Simulation summary

Q: What does HSE06 give for K2SrMgBi2 in Pmc21?
A: The theoretical band gap is 0.59 eV.

Q: What does HSE06 give for Ba₃Er₂O₆ in C2/m (remark: 4f levels left out)?
A: The theoretical band gap is 4.24 eV.